Calculated properties

Formula	Symmetry	Method	Remark	Formation energy from the elements [eV per atom]
Tl5F3Br2	C2/m	r2SCAN meta-GGA	-	-1.5
CaC6	#194	GGA-PBEsol	-	-0.1
Sb3AsSe6	P21/m	DFT-LDA	doubtful: it includes the strain energy of another functional's geometry	-0.2
Ru2CoNi2Al3	R3m	r2SCAN+rVV10	doubtful: it includes the strain energy of another functional's geometry	-0.5
K2NaH3Cl6	#12	r2SCAN meta-GGA	-	-1.4
BaNbP2O8	#164	SevenNet-0 (machine-learned potential)	-	-2.6
Pd4MgAl3	#229	RPA@r2SCAN	-	-0.9
wolframite-type scandium orthotantalate	-	r2SCAN meta-GGA	-	-3.5